{"compound": "Al_Si defect near the polar-face SiO2/4H-SiC interface", "system": "in 4H-SiC at a depth of 1.4 Å from its C-face (000-1) interface with SiO2 (no. 2), 4 C in the site's first shell", "method": "hybrid DFT (HSE06)", "remark": "one site in one model; this method missed its lab check", "Et − Ev (0/-1), 4H-SiC [eV]": 0.90, "EC − ε(0/-1) of 4H-SiC [eV]": 2.24, "(0/-1) charge transition level above the VBM of amorphous SiO2 [eV]": 3.26, "Ec − E(0/-1), amorphous SiO2 [eV]": 4.21}